* L12 Al3Sc Σ5 (310)[001] symmetric tilt boundary with Zn replacing Sc, solute concentration per unit boundary area: 0.95 nm⁻²: PBEsol (remark: not checked against measurements) minimum E_seg with respect to an equivalent bulk Al3Sc site (negative if bound) -0.95 eV